Computed values

1. α-cristobalite SiO2(101) with 4.9 single silanols per nm², reaction O-H* + Hf(OMe)4 → O-Hf(OMe)3* + MeOH (first ligand exchange), 1.63 nm² cell: RPBE//r2SCAN+rVV10 (remark: not checked against measurements) E<sub>ads</sub> of the unreacted molecule (negative = bound) 0.13 eV, reaction energy from separated reactants to separated products -0.19 eV, reaction energy from separated reactants to adsorbed products, before desorption -0.42 eV, product desorption energy 0.23 eV
2. Si(111) whose top-layer Si atoms each carry one H, etch step (*Si)3SiH + NH3(g) → (*Si)2SiH(NH2) + *SiH (NH3 breaking the Si-Si back bond), periodic surface cell, 1.15 nm² in area: r2SCAN+rVV10 (remark: not checked against measurements) adsorption energy E<sub>ads</sub> prior to reaction, with negative values for exothermic adsorption -0.11 eV, reaction energy with the separated reactants as the zero of energy 0.65 eV, ΔE (separated reactants → product, best site) 0.53 eV
3. H-precovered Si<sub>0.5</sub>Ge<sub>0.5</sub>(001)-(2×1), reaction site excepted, under −2.0% epitaxial strain to match Si, reaction SiHCl3(g) → SiHCl2* + Cl* (dissociative adsorption) at the two atoms of one dimer (bare Si and bare Si), slab model with a 2.36 nm² lateral cell: HSE06-D3(BJ)//r2SCAN+rVV10 (remark: not checked against measurements; one random arrangement of the alloy) E<sub>ads</sub> of the unreacted molecule (negative = bound) -0.60 eV, reaction energy with the separated reactants as the zero of energy, to the product -2.64 eV
4. slab of Ge(111) whose top-layer atoms are each capped with one H, etch step (*Ge)SiHF2 + HCl(g) → *GeH + SiHClF2(g) (HCl breaking the last Si-Ge back bond), simulation box with 1.25 nm² in-plane area: HSE06-D3(BJ)//r2SCAN+rVV10 (remark: not checked against measurements) adsorption energy ΔE<sub>ads</sub> of the unreacted species (more negative = more strongly bound) -0.23 eV, reaction energy from separated reactants to separated products -0.56 eV, reaction energy from separated reactants to adsorbed products -0.81 eV, desorption energy of the gas-phase product 0.25 eV
5. bare β-Si3N4(0001), reaction MeOH → OMe* + H* (dissociative adsorption), 1.50 nm² cell: RPBE//r2SCAN+rVV10 (remark: not checked against measurements) binding energy of the reactant to the surface (negative if bound) -0.83 eV, E<sub>rxn</sub> of the product vs. separated reactants -2.53 eV, reaction energy (from the separated reactants to the product, at the best site found) -3.03 eV